Calculated properties

Task: estimate the HSE06 ΔSCF on r2SCAN+rVV10 geometries result for a C atom (bonded to H and 2 C; one of 5 alike) of intact adsorbed PhSH on amorphous HfO$_2$ with a surface OH density of 6.7 nm⁻² (coverage 0.84 per nm²) (remark: not checked against measurements; one small patch, and a learned potential made the glass).
Answer: core-level C 1s binding-energy shift (relative to C bonded to H and 2 C in gaseous PhSH, 1.39 and 1.40 Å from its heavy neighbours) -0.64 eV

Task: estimate the r2SCAN result for an O atom (bonded to 2 In and 1 Ga; 2.73 Å from the defect) at an O vacancy holding two H (charge 0; as two H on metals; the missing O was bonded to 1 In, 1 Ga and 1 Zn; nearest metals Ga at 1.7 Å, Zn at 1.8 Å, In at 2.7 Å, Zn at 2.8 Å and In at 3.5 Å) in amorphous InGaZnO4 of low density (5.24 g/cm³) (remark: such values missed their lab check; a learned potential made the glass).
Answer: ¹⁷O quadrupole coupling C_Q (eQV_zz/h) 4.51 MHz and EFG asymmetry parameter η 0.54

Task: estimate the r2SCAN+rVV10 result for the reaction Si-N + NH3 → Si-NH2 + H-N of one molecule with one Si-N bond in amorphous SiOCN with 11 at.% H (Si$_{40}$O$_{40}$N$_{18}$C$_{10}$H$_{14}$ model) (at one 1.75 Å bond picked for a low transition state and for a low product, with the attacked Si bonded to 2 O and 2 N, and the leaving N to 3 Si at angles of 125° and 126° to the bond, at the transition state) (remark: the glass is a bond-switching model).
Answer: partial charge of the attacked silicon from Bader analysis 3.18 e, q$_{Bader}$(leaving N) -2.15 e, Bader charge of the molecule-derived N -1.54 e and net atomic charge of the transferred H from Bader analysis 0.51 e

Q: What does ωB97M-V/SMD//B3LYP-D4 give for the scission by HF(aq) with CH3COOH(aq) of the Si–N bond in the Si(NH$_2$)$_2$(OH)-NHSiH$_3$ cluster model of SiN_x (3 further explicit waters, etchant at 1 mol/L, its parts already together, associative path) (remark: this method missed its lab check; the change with temperature is unreliable; probably overstates the barrier, as another protonated group would leave first; a lower path may exist; ωB97M-V's Si-N barriers are far below those from measured etch rates)?
A: The activation free energy at 80 °C (largest rise from the reactants or any earlier minimum, on or off the pathway) is 72.8 kJ/mol and the log10 k (Eyring, per bond, k in s⁻¹, 80 °C, 1 M preassociated etchant) is 2.1.

Task: estimate the PBEsol on r2SCAN+rVV10 geometries result for rutile TiO$_2$ with 3 Ga substituting for Ti and 1 Ga interstitial per 16 formula units (lowest arrangement found, stress-free, space group P1, the ideal rutile cell's axes a ≤ b) (remark: this method missed its lab check; the rutile cell can't hold a distortion that may lower it).
Answer: a-axis high-frequency permittivity ε$_∞$ 5.99, clamped-ion permittivity along the b axis 5.91 and ε$_∞$ along c 7.17

Task: estimate the PBEsol on rescaled r2SCAN geometries (VASP) result for Zn on Ga's site at the antiphase boundary on (110) in GaP (F-43m) (after sliding sideways from the ideal structure, charge -1) (remark: not checked against measurements; the reference site may not be converged).
Answer: segregation energy at the site closest to the fault plane (negative = bound) 0.200 eV and minimum segregation energy among sites near the fault, negative if attractive -0.062 eV

Task: estimate the RPBE result for diffusion of Te along the Σ9 (221)[1$\bar{1}$0] symmetric tilt grain boundary of fcc Ag (remark: the same calculation in r2SCAN missed its lab check).
Answer: excess energy of Te on a substitutional site over the most favorable Te configuration there 0.00 eV, energy difference between the substitutional Te–vacancy pair on Ag sites and the most stable state of Te there 0.14 eV and ΔE of the Te interstitial or interstitialcy vs. the most stable Te configuration there 0.66 eV

Q: What does RPBE//r2SCAN+rVV10 give for an inhibitor layer of aniline (bound by aniline → C6H6N* + ½ H2) on clean (0001) surface of cobalt (1.47 nm² cell) (remark: r2SCAN+rVV10 missed its lab check on layers' densities and losses)?
A: The coverage at saturation, defined by site exhaustion or by further molecules gaining over 1.2 eV less than the first is 2.7 molecules per nm².

Q: What does rev-vdW-DF2 give for an ordered monolayer of the phosphonic acid C4H11O3P (R-PO(OH)2 → RPO3H* + H*, R = butyl, H* on a surface anion) on pristine α-Al$_2$O$_3$(0001) (3.41 molecules per nm², 2 per cell) (remark: this kind of calculation missed its lab check; such changes were mostly too negative; protons moved, so the layer isn't quite the equation's product; includes a rearrangement of the surface)?
A: The work function change upon coating (vacuum level shift, no band bending) is -0.54 eV.

Task: estimate the transition-state theory on RPBE//r2SCAN+rVV10 result for the etch step (*O)SiF3 + NH3(g) → *OH + SiF3(NH2)(g) (NH3 breaking the last Si-O back bond; once the site has reacted with 2 HF) on α-cristobalite SiO$_2$(101) at a single-silanol coverage of 4.9 groups/nm² (1.63 nm² cell) (remark: r2SCAN+rVV10 missed its lab check on barriers; a higher saddle may lie on the way; a lower path may exist).
Answer: log base 10 of the number of barrier crossings per second per open site from the gas at 25 °C and 1 Torr -16.3, log base 10 of the number of barrier crossings per second per open site from the gas at 250 °C and 1 Torr -8.7, log base 10 of the number of barrier crossings per second per open site from the gas at 600 °C and 1 Torr -4.5, decadic logarithm of the barrier-crossing rate constant in s⁻¹ from the adsorbed state at 25 °C -7.7 and decadic logarithm of the barrier-crossing rate constant in s⁻¹ from the adsorbed state at 250 °C 1.3

Task: estimate the r2SCAN+rVV10 result for gadolinium-doped AlN, hexagonal BN-like polymorph with planarity enforced, 16.7% cation-site doping (clamped to the wurtzite phase's (0001) plane at +1% biaxial strain, one quasi-random Al40Gd8N48 cell).
Answer: average effective coordination number of Al 3.5, mean interatomic distance from Al to its bonded neighbors 1.858 Å, average effective coordination number of Gd 4.4, mean interatomic distance from Gd to its bonded neighbors 2.211 Å, average effective coordination number of N 3.2 and mean interatomic distance from N to its bonded neighbors 1.870 Å

Q: What does RPBE give for substitutional Cl (Ni site) at the (111) twin boundary of NiSi in the MnP structure (0.88 solute atoms per nm²) (remark: not checked against measurements)?
A: The segregation energy relative to the equivalent site in bulk NiSi (negative if bound), most stable site is -1.61 eV.

Q: What does scalar-relativistic r2SCAN give for a pair of neutral Mg and Sr atoms in vacuum (lowest electronic state found, positive if the Sr end is positive)?
A: The dipole moment at a separation of 1.1 Å is 4.80 D, the dipole moment at a separation of 1.2 Å is 4.98 D, the dipole moment at a separation of 1.3 Å is 4.94 D, the dipole moment at a separation of 1.4 Å is 5.02 D, the dipole moment at a separation of 1.5 Å is 5.18 D and the dipole moment at a separation of 1.6 Å is 5.36 D.

Task: estimate the r2SCAN on r2SCAN+rVV10 geometries result for reacted SiH2I2 (split into HISi (on O and Ru), H (on Ru) and I (on Ru)) on (2×2)-O/Ru(0001) (0.25 ML, hcp hollow) (coverage 0.99 per nm²) (remark: other products may be lower).
Answer: adsorbate-modified work function 4.94 eV

Q: What does ωB97X-D3(BJ) give for gaseous CoO⁺ (quintet, cation of: cobalt monoxide)?
A: The ZPVE is 0.047 eV and the harmonic wave number ν̃_harm is 762 cm⁻¹.

Q: What does ωB97X-D3(BJ) give for gaseous ScH2⁺ (singlet, cation of: scandium dihydride) (remark: a ground state's spin is unsure)?
A: The ZPVE is 0.255 eV.

Q: What does scalar-relativistic r2SCAN give for a pair of neutral Sb and Bi atoms in vacuum (lowest electronic state found, relative to the separate atoms) (remark: not checked against measurements)?
A: The pair interaction energy at an interatomic distance of 0.4 Å is 9091.6 eV, the pair interaction energy at an interatomic distance of 0.45 Å is 6399.0 eV, the pair interaction energy at an interatomic distance of 0.5 Å is 4663.7 eV, the pair interaction energy at an interatomic distance of 0.6 Å is 2635.4 eV, the pair interaction energy at an interatomic distance of 0.7 Å is 1538.7 eV and the pair interaction energy at an interatomic distance of 0.8 Å is 938.7 eV.

Task: estimate the scalar-relativistic ωB97M-V result for a pair of neutral Sr and Sn atoms in vacuum (lowest electronic state found, relative to the separate atoms) (remark: not checked against measurements).
Answer: pair interaction energy at an interatomic distance of 0.3 Å 11159.1 eV, pair interaction energy at an interatomic distance of 0.35 Å 7651.9 eV, pair interaction energy at an interatomic distance of 0.4 Å 5322.6 eV, pair interaction energy at an interatomic distance of 0.45 Å 3770.1 eV, pair interaction energy at an interatomic distance of 0.5 Å 2762.3 eV and pair interaction energy at an interatomic distance of 0.6 Å 1596.2 eV

Task: estimate the PBEsol on HSE06 geometries result for a vacancy of O next to a vacancy of O in cubic Y2O3 (Ia-3) (charge +1, spin 1/2, about C2 symmetry, nucleus: O with 4 Y at 2.24 to 2.32 Å, 4.5 Å from the atom with the most spin, mean of 2 alike).
Answer: isotropic hyperfine interaction with the oxygen-17 nucleus -5.20 MHz, oxygen-17 anisotropic hyperfine constant b, defined by A∥ = a + 2b -1.47 MHz, eQV_zz/h at the ¹⁷O nucleus -0.59 MHz and N↑ − N↓ in the atom's Voronoi cell 0.024 electrons

Q: What does transition-state theory on RPBE with r2SCAN+rVV10's prefactor give for one Cu adatom on the W(110) surface biaxially compressed by 3% (remark: not checked against measurements)?
A: The single-path hopping rate in the most favorable direction at 25 °C is 7.6e+07 s⁻¹, the single-path hopping rate in the most favorable direction at 100 °C is 5.1e+08 s⁻¹, the single-path hopping rate in the most favorable direction at 250 °C is 4.6e+09 s⁻¹ and the single-path hopping rate in the most favorable direction at 400 °C is 1.5e+10 s⁻¹.

Q: What does r2SCAN+rVV10 give for the ligand transfer F* + Al(CH3)3 → CH3* + AlF(CH3)2, which hands CH3 to a top Ga atom (originally bonded to 3 F and 2 O) on surface-fluorinated β-Ga$_2$O$_3$(010), 11.6 F nm⁻² (1.37 nm² cell) (remark: a ligand has nearly transferred in the adsorbed state; the saddle may be that of another motion; the surface is metastable, as it has a lower form)?
A: The zero-point vibrational energy correction to the barrier from the adsorbed state is 0.04 eV.

Task: estimate the harmonic transition-state theory on r2SCAN+rVV10//rev-vdW-DF2 result for the reaction Ir(hfac)(CO)2* + O* → Ir(CO)2* + CF3C(O)2CHC(CF3)O* on Ir(211) (hfac: hexafluoroacetylacetonate) (remark: the same calculation in rev-vdW-DF2 missed its lab check on barriers; the path may rise further; only an estimate, as no saddle converged).
Answer: log10 of the forward rate constant in s⁻¹ at 200 °C, per site at unit coverages -5.8, log10 of the forward rate constant in s⁻¹ at 300 °C, per site at unit coverages -2.3, log10 of the forward rate constant in s⁻¹ at 400 °C, per site at unit coverages 0.1 and log10 of the reverse rate constant in s⁻¹ at 300 °C, per site at unit coverages 0.8

Task: estimate the r2SCAN result for hydrogen interstitial near the heterointerface of an amorphous Al$_2$O$_3$ film on amorphous InGa$_3$Zn$_2$O$_8$ (5.5 Å into the amorphous InGa3Zn2O8 from interface 2, bonded to 1 O at charge +1, bonded to 2 Ga at charge -1) (remark: one site in one model; a metastable level in HSE06; the glass itself may hold the carrier; the same calculation in HSE06 missed its lab check).
Answer: (0/-1) charge transition level above the VBM of amorphous InGa$_3$Zn$_2$O$_8$ 0.79 eV

Task: estimate the r2SCAN result for a Zn atom (bonded to 4 O at 1.97 to 2.09 Å) in a-InGaZnO (In:Ga:Zn = 1:1:2) (defect-free, quenched sample 2) (remark: such values missed their lab check; a learned potential made the glass).
Answer: ⁶⁷Zn NQCC (C_Q) -20.1 MHz and EFG asymmetry parameter η 0.68